DFT results

Q: What does LDA give for ZnGaAlS₂O₂ [C2, monoclinic] ((001) in-plane biaxial strain of +1%)?
A: The E_strain is 1.810 meV atom⁻¹ and the mean in-plane normal stress in the tension-positive convention is 1.819 GPa.

Q: What does r2SCAN-L give for Mg₃Pt₂Au [P4/mmm, tetragonal] ((110) in-plane biaxial strain of +0.75%)?
A: The atomic volume is 16.4 Å³ per atom.

Task: estimate the r2SCAN result for MgGaTlSe₂Te₂ [C2, monoclinic].
Answer: electron effective mass m* 0.26 m_0

Task: estimate the MACE-MPA-0 (machine-learned potential) result for Mg₂Sc₆N [Fm3̄m, cubic].
Answer: atomic volume 21.5 Å³ per atom

Task: estimate the LDA result for AgHg₂InS₄ [I4̄2m, tetragonal] (uniaxially strained by +3% along [001]) (remark: without LO-TO splitting).
Answer: highest Γ-point phonon frequency 314 1/cm

Task: estimate the r2SCAN result for ZnHfO₃ [R3c, rhombohedral] (with the lattice vectors of ZnTiO₃) (remark: without LO-TO splitting).
Answer: highest Γ-point phonon frequency 846 1/cm

Q: What does MACE-MPA-0 (machine-learned potential) give for CaAg3Ga2 [Cmmm] (+1% biaxial strain in the (001) plane)?
A: The wavenumber of the lowest-lying optical phonon at the Brillouin zone centre (negative if imaginary) is 27.47 1/cm.

Task: estimate the PBEsol result for BaB₂C₂ [I4/mcm, tetragonal].
Answer: wavenumber of the lowest-lying optical phonon at the Brillouin zone centre (negative if imaginary) 77.13 1/cm

Q: What does WC give for La₄Ga₃Si₅ [Cm, monoclinic] (remark: doubtful: it includes the strain energy of another functional's geometry)?
A: The heat of formation is -0.72 eV atom⁻¹.

Task: estimate the rVV10 result for Sb₂Se₂Te [R3m, rhombohedral].
Answer: computed band gap 0.28 eV

Task: estimate the PBEsol result for Li₆AsO₅I [F4̄3m, cubic] (remark: without LO-TO splitting).
Answer: highest Γ-point phonon frequency 787 1/cm

Task: estimate the HSE06 result for TiV₂MoO₆ [R3, rhombohedral] ((112̄0) in-plane biaxial strain of -1.2%) (remark: doubtful).
Answer: computed band gap 1.28 eV

Q: What does PBEsol give for HgZrF₆ [R3̄, rhombohedral] (remark: doubtful: the cell is unstable against strain in DFT)?
A: The bulk modulus K is 5 GPa.

Q: What does HSE06 give for In₂Al₂PAs₃ [P3m1, trigonal]?
A: The computed direct gap Eg,dir is 1.554 eV.

Task: estimate the RPA@r2SCAN result for molybdenum phosphide [P6₃/mmc, hexagonal].
Answer: energy relative to the WC-type phase 44.75 meV atom⁻¹

Q: What does HISS+SOC give for ZnSbP [I212121]?
A: The computed direct gap Eg,dir is 1.773 eV.